Simulation summary

monoclinic CaCrO(PO4) (C2/c) by r2SCAN+U => modulus of rigidity (G) 54.2 GPa, E-modulus 143 GPa, Poisson's ratio 0.31, calculated density 3.76 g/cm³, bulk modulus B 125 GPa, universal anisotropy index A^U 4.0
TiPdAl5 (P4/mmm) by r2SCAN meta-GGA => modulus of rigidity (G) 60.9 GPa, E-modulus 156 GPa, Poisson's ratio 0.28, calculated density 4.22 g/cm³, bulk modulus B 117 GPa, universal anisotropy index A^U 0.28
MgNiAl3 (P21/m) by r2SCAN meta-GGA => modulus of rigidity (G) 46.0 GPa, E-modulus 117 GPa, Poisson's ratio 0.28, calculated density 3.36 g/cm³, bulk modulus B 86.6 GPa, universal anisotropy index A^U 0.75
PdPt9Sb2 (P4/mmm) by r2SCAN meta-GGA => modulus of rigidity (G) 47.8 GPa, E-modulus 133 GPa, Poisson's ratio 0.39, calculated density 18 g/cm³, bulk modulus B 210 GPa, universal anisotropy index A^U 0.46
MoRhPt (Imm2) by r2SCAN meta-GGA => modulus of rigidity (G) 149 GPa, E-modulus 382 GPa, Poisson's ratio 0.28, calculated density 14.9 g/cm³, bulk modulus B 292 GPa, universal anisotropy index A^U 0.63
hexagonal Au-Al-Sn compound Au2Al2Sn (P6_3/mmc) by r2SCAN meta-GGA => modulus of rigidity (G) 36.3 GPa, E-modulus 97.5 GPa, Poisson's ratio 0.34, calculated density 9.46 g/cm³, bulk modulus B 104 GPa, universal anisotropy index A^U 1.5
cubic iron cobalt ruthenium germanide FeCoRuGe (F-43m) by r2SCAN meta-GGA => modulus of rigidity (G) 81.8 GPa, E-modulus 219 GPa, Poisson's ratio 0.34, calculated density 9.57 g/cm³, bulk modulus B 224 GPa, universal anisotropy index A^U 1.1
tetragonal Ti-W-Zn compound Ti3WZn2 (P4/mmm) by r2SCAN meta-GGA => modulus of rigidity (G) 57.5 GPa, E-modulus 151 GPa, Poisson's ratio 0.31, calculated density 8.08 g/cm³, bulk modulus B 132 GPa, universal anisotropy index A^U 0.94
orthorhombic Nb-W-Mo compound NbW3Mo2 (Imma) by r2SCAN meta-GGA => modulus of rigidity (G) 129 GPa, E-modulus 336 GPa, Poisson's ratio 0.30, calculated density 14.4 g/cm³, bulk modulus B 279 GPa, universal anisotropy index A^U 0.15
tetragonal V-Cr-Mn compound VCr2Mn3 (P4/mmm) by r2SCAN meta-GGA => modulus of rigidity (G) 78.9 GPa, E-modulus 184 GPa, Poisson's ratio 0.17, calculated density 6.35 g/cm³, bulk modulus B 91.8 GPa, universal anisotropy index A^U 0.07
tetragonal copper manganese aluminum telluride Cu2MnAlTe4 (I-42m) by r2SCAN+rVV10 => modulus of rigidity (G) 14.2 GPa, E-modulus 39.1 GPa, Poisson's ratio 0.38, calculated density 5.49 g/cm³, bulk modulus B 54.4 GPa, universal anisotropy index A^U 0.91
CoBe12 (I4/mmm) by r2SCAN meta-GGA => modulus of rigidity (G) 120 GPa, E-modulus 277 GPa, Poisson's ratio 0.15, calculated density 2.67 g/cm³, bulk modulus B 133 GPa, universal anisotropy index A^U 0.28; vs experiment: density 2.493 g/cm³ (X-ray density)
CuSn2 (Fm-3m) by r2SCAN meta-GGA => modulus of rigidity (G) 12.6 GPa, E-modulus 35.7 GPa, Poisson's ratio 0.42, calculated density 7.53 g/cm³, bulk modulus B 72.2 GPa, universal anisotropy index A^U 3.9
orthorhombic Ti-Ni-Ru-Rh compound TiNiRuRh (Pmmm) by r2SCAN meta-GGA => modulus of rigidity (G) 111 GPa, E-modulus 288 GPa, Poisson's ratio 0.30, calculated density 9.82 g/cm³, bulk modulus B 244 GPa, universal anisotropy index A^U 1.6
tetragonal potassium nickel sulfide KNi2S2 (I4/mmm) by r2SCAN meta-GGA => modulus of rigidity (G) 29.8 GPa, E-modulus 74.4 GPa, Poisson's ratio 0.25, calculated density 4.06 g/cm³, bulk modulus B 47.8 GPa, universal anisotropy index A^U 0.42
monoclinic vanadium molybdenum sulfide V3MoS8 (Cm) by r2SCAN+rVV10 => modulus of rigidity (G) 33.4 GPa, E-modulus 82.7 GPa, Poisson's ratio 0.24, calculated density 3.98 g/cm³, bulk modulus B 38.0 GPa, universal anisotropy index A^U 5.0
monoclinic Sr6BiSb2As (P2_1/c) by r2SCAN+rVV10 => modulus of rigidity (G) 11.6 GPa, E-modulus 30.7 GPa, Poisson's ratio 0.32, calculated density 4.40 g/cm³, bulk modulus B 28.0 GPa, universal anisotropy index A^U 0.91
triclinic C8H22N8NiO10 (P-1) by r2SCAN+rVV10 => modulus of rigidity (G) 11.4 GPa, E-modulus 30.3 GPa, Poisson's ratio 0.33, calculated density 1.93 g/cm³, bulk modulus B 26.2 GPa, universal anisotropy index A^U 3.1
Sn3SbAs4 (Cmmm) by r2SCAN meta-GGA => modulus of rigidity (G) 39.4 GPa, E-modulus 99.9 GPa, Poisson's ratio 0.27, calculated density 6.73 g/cm³, bulk modulus B 71.5 GPa, universal anisotropy index A^U 0.89
cubic Pr21Fe8C12Bi7 (Fm-3m) by r2SCAN meta-GGA => modulus of rigidity (G) 44.9 GPa, E-modulus 110 GPa, Poisson's ratio 0.23, calculated density 7.53 g/cm³, bulk modulus B 67.2 GPa, universal anisotropy index A^U 0.03
tetragonal Ba-Zn-Sn-Bi compound Ba2Zn4Sn3Bi (P-4m2) by r2SCAN meta-GGA => modulus of rigidity (G) 26.3 GPa, E-modulus 67.0 GPa, Poisson's ratio 0.27, calculated density 6.93 g/cm³, bulk modulus B 49.2 GPa, universal anisotropy index A^U 0.34
tetragonal La-Hf-Ir-Al compound LaHfIr2Al (I-4m2) by r2SCAN meta-GGA => modulus of rigidity (G) 17.0 GPa, E-modulus 49.0 GPa, Poisson's ratio 0.44, calculated density 11.7 g/cm³, bulk modulus B 137 GPa, universal anisotropy index A^U 3.9
Zr4C2SbSe (P-6m2) by r2SCAN meta-GGA => modulus of rigidity (G) 77.2 GPa, E-modulus 198 GPa, Poisson's ratio 0.28, calculated density 7.08 g/cm³, bulk modulus B 151 GPa, universal anisotropy index A^U 0.71
Hf3Ni2Ru (P4/mmm) by r2SCAN meta-GGA => modulus of rigidity (G) 59.2 GPa, E-modulus 160 GPa, Poisson's ratio 0.35, calculated density 12.9 g/cm³, bulk modulus B 175 GPa, universal anisotropy index A^U 0.31
cubic scandium aluminum oxide Sc3Al5O12 (Ia-3d) by r2SCAN meta-GGA => modulus of rigidity (G) 112 GPa, E-modulus 282 GPa, Poisson's ratio 0.26, calculated density 3.86 g/cm³, bulk modulus B 194 GPa, universal anisotropy index A^U 0.03
MgFeScO4 (Imma) by r2SCAN+U => modulus of rigidity (G) 82.1 GPa, E-modulus 213 GPa, Poisson's ratio 0.30, calculated density 4.03 g/cm³, bulk modulus B 173 GPa, universal anisotropy index A^U 0.20
monoclinic silver fluoride Ag6F5 (C2/m) by r2SCAN meta-GGA => modulus of rigidity (G) 15.4 GPa, E-modulus 43.3 GPa, Poisson's ratio 0.41, calculated density 7.79 g/cm³, bulk modulus B 74.1 GPa, universal anisotropy index A^U 0.69
trigonal zirconium niobium aluminum carbide Zr3NbAl2C2 (P3m1) by r2SCAN meta-GGA => modulus of rigidity (G) 102 GPa, E-modulus 246 GPa, Poisson's ratio 0.21, calculated density 5.57 g/cm³, bulk modulus B 142 GPa, universal anisotropy index A^U 0.07
tetragonal strontium rhodium tin germanide Sr2Rh4Sn3Ge (P-4m2) by r2SCAN meta-GGA => modulus of rigidity (G) 30.4 GPa, E-modulus 82.9 GPa, Poisson's ratio 0.36, calculated density 7.87 g/cm³, bulk modulus B 102 GPa, universal anisotropy index A^U 0.15
monoclinic SnGe2F6 (C2/c) by r2SCAN+rVV10 => modulus of rigidity (G) 5.2 GPa, E-modulus 14.0 GPa, Poisson's ratio 0.34, calculated density 4.38 g/cm³, bulk modulus B 12.9 GPa, universal anisotropy index A^U 8.1
triclinic AuSbF6 (P-1) by r2SCAN meta-GGA => modulus of rigidity (G) 5.2 GPa, E-modulus 14.0 GPa, Poisson's ratio 0.35, calculated density 5.48 g/cm³, bulk modulus B 13.4 GPa, universal anisotropy index A^U 6.9
orthorhombic La-Rh compound LaRh (Cmcm) by r2SCAN meta-GGA => modulus of rigidity (G) 19.4 GPa, E-modulus 53.7 GPa, Poisson's ratio 0.39, calculated density 8.50 g/cm³, bulk modulus B 77.9 GPa, universal anisotropy index A^U 0.85